First-principles data

According to r2SCAN, the Au_{Si}–Cr_{i} center in Si-I (charge-state-specific ground-state geometry) has a relaxation volume for q = -1, EF at the VBM of 8.9 Å^3, a relaxation volume in charge state -1 with the Fermi level at the conduction band minimum of 11.7 Å^3, a lower bound over defect orientations of the formation energy change per unit tensile biaxial strain in the (001) plane, charge -1, Fermi level at VBM of -108 meV/%, a largest (most positive) strain derivative of the formation energy among defect orientations, (001) biaxial tension, charge state -1, Fermi level at the valence band maximum of -48 meV/%, a strain derivative of the defect formation energy for uniaxial stress along [110] (tensile strain positive), charge state -1, EF at the VBM, minimum over defect orientations of -55 meV/% and a max ∂E_form/∂ε for [110] uniaxial stress, tension positive, maximum taken over orientations, charge state q = -1, εF = VBM of 2 meV/%.
At the r2SCAN level, the C_{Si}–P_{Si} center in 4H-CSi (charge-state-specific ground-state geometry) (remark: not checked against measurements) shows a relaxation volume for q = -1, EF at the VBM of -6.7 Å^3, a relaxation volume in charge state -1 with the Fermi level at the conduction band minimum of -7.1 Å^3, a ∂E^f/∂ε_biax, (001) plane, tensile ε > 0, q = -1, EF = VBM of 133 meV/%, a strain derivative of the defect formation energy for uniaxial stress along [100] (tensile strain positive), charge state -1, EF at the VBM, minimum over defect orientations of -19 meV/% and a max ∂E_form/∂ε for [100] uniaxial stress, tension positive, maximum taken over orientations, charge state q = -1, εF = VBM of 173 meV/%.